Computed values

Compound, Symmetry, System, Method, Result
barium lanthanum iron oxide (BaLaFe2O6), Fm-3m, spins ferromagnetic, optB88-vdW, DOS within ~0.2 eV of EF 0.339 states/eV per atom; spin polarization near EF -46.32 %; maximum local spin moment 2.747 Bohr magnetons
Cr2I2ClBr3, -, "sheet, +1% biaxial strain in its plane", hybrid DFT (HSE06), theoretical band gap 2.57 eV
potassium lithium gold sulfide (KLiAu2S2), Amm2, -, DFT-PBE, cell volume per atom 26.6 A^3/atom
Be3ZnSSe3, R3m, -, DFT (LDA), hole eff. mass (directional harmonic avg.) 0.389 m_0